{"formula": "aqueous cleavage of the Zn-O bond of Zn(OH)(H2O)2-OGa(OH)2(H2O) (a cluster model of an oxide of In, Ga, Zn or Sn, such as IGZO or ITO) by HF with H3O⁺", "case": "3 further explicit waters, etchant at 1 mol/L, its parts already together, an alternative to the lowest path found, a path on which the metal first binds the new group", "xc": "ωB97M-V/SMD//B3LYP-D4", "remark": "this method missed its lab check; the metal has fewer neighbors than in many solids, so may react far more easily than its film; the metal may hold too few waters; ωB97M-V's barriers on metals are below measured ones; forms with a further bridge, which can be much lower, were left out", "Gibbs energy barrier at 25 °C (largest rise from the reactants or any minimum reached first) [kJ/mol]": 35.2}
{"formula": "aqueous etching reaction in which HF acts with HCl to split the Si–N bond of Si(NHSiH₃)(NH₂)₂-NH₂ (a model cluster for Si3N4)", "case": "3 further explicit waters, etchant at 1 mol/L, its parts already together, an alternative to the lowest path found, associative path", "xc": "r2SCAN-D4/SMD//B3LYP-D4", "remark": "this method missed its lab check; ωB97M-V's Si-N barriers are far below those from measured etch rates", "Gibbs energy barrier at 25 °C (largest rise from the reactants or any minimum reached first) [kJ/mol]": 31.9}